At the r2SCAN level, α-manganese(II) molybdate shows a D_calc of 4.21 g/cm^3, a decomposition energy ΔE_d (compound minus competing phases) of 23 meV per atom and a cohesive energy per atom of 5.51 eV/atom. In experiments on it, the density is 4.05 g/cm³ (monoclinic, 298 K).
At the r2SCAN level, the (001) surface of LaNi3In6 (Pmmn) (no spin) shows a specific surface energy of 1.02 J m-2.
According to r2SCAN+rVV10, AgZnGaPo3 (Cm) has a D_calc of 7.38 g/cm^3, a decomposition energy ΔE_d (compound minus competing phases) of 53 meV per atom, a cohesive energy per atom of 2.67 eV/atom and an electronic DOS g(E_F) of 0.02 per eV per atom.
According to r2SCAN+U, Zn2Fe7O12 (I41/amd) has a bulk modulus B_0 of 182 GPa.